Simulation summary

At the PBE+D3(BJ) level, Y₂OSeTe [R3m] shows a reciprocal of the direction-averaged inverse hole effective mass of 0.294 m₀. At the GGA-PBEsol level, Ce3ZrO8 [P4/mmm] (started as P-4m2) shows a calculated lowest direct band-gap energy E_dir of 1.974 eV. According to LDA, Ni₂PdTiSi₄ [Pm] (biaxially strained by -1% in the (001) plane) has a unit-cell edge length a of 5.583 angstrom, a lattice parameter b of 2.924 angstrom, a lattice parameter c of 6.387 angstrom, a ρ_calc of 6.117 g/cc, a mean nearest-neighbor separation of 2.358 angstrom and a d_min(Ti–first shell) of 2.495 angstrom. At the vdW-DF-cx level, Pt₃CoGeSi₃ [Pm] (biaxially strained by +1% in the (010) plane) shows a D(E) averaged from about 0.2 eV below to about 0.2 eV above EF of 0.291 states/eV per atom, a strain energy of 1.868 meV atom⁻¹ and an average in-plane stress (tensile positive) of 2.029 GPa. At the r²SCAN level, cubic calcium difluoride (under biaxial strain of -3% in the (001) plane, other dimensions fixed) (remark: doubtful: it includes the strain energy of another functional's geometry) shows a strain energy of 19.79 meV atom⁻¹. At the GGA-PBEsol level, HfZrCN [R3m] shows a D(E) averaged from about 0.2 eV below to about 0.2 eV above EF of 0.239 states/eV per atom and an average vF of 8.575 10⁵ m/s. At the rigid-ion Morse (force field) level, Co₃MgO₄ [P2/m] (-1.2% strain applied along the [010] axis) (remark: doubtful) shows a strain energy of 1.087 meV atom⁻¹ and a σ (uniaxial, tension positive) of -3.048 GPa. At the BLYP level, ordered Mg₀.₂₅Zn₀.₇₅O [Pmm2] shows a lowest optical-branch frequency at the BZ center (negative for an imaginary mode) of 99.58 cm-1. According to PET-OMAD-S (machine-learned potential), GeSiN₂O [P2₁] (biaxially strained by -0.75% in the (100) plane) has a strain energy of 0.998 meV atom⁻¹ and an average in-plane stress (tensile positive) of -1.701 GPa. At the SevenNet-l3i5 (machine-learned potential) level, CoMnTe₂ [Pmma] shows a lowest optical-branch frequency at the BZ center (negative for an imaginary mode) of -81.61 cm-1. According to r²SCAN, Hf₂ZrBa₃O₉ [P4/mmm] has an average electron effective mass of 0.54 m₀. According to MACE-MPA-0 (machine-learned potential), Sn₂PbBaO₆ [P4/mmm] (+0.8% strain applied along the [110] axis) has an average volume per atom of 14 Å³ per atom. According to GGA-PBEsol, CuPt-ordered Ga2PAs [R3m] has an E − E(P3m1 order, 33% unlike pairs) of 0.067 meV atom⁻¹. At the MACE-MPA-0+D3(BJ) (machine-learned potential) level, Sn₂YKO₆ [I4̄2m] shows a formation enthalpy of -2.3 eV per atom. At the BLYP level, NbPb₂ScO₆ [Amm2] (biaxially strained by -0.5% in the (001) plane) shows a reciprocal of the direction-averaged inverse hole effective mass of 0.627 m₀. According to PET-MAD-S 1.6 (machine-learned potential), HgSrBaAs₂ [P3m1] has a bulk modulus K of 40 GPa.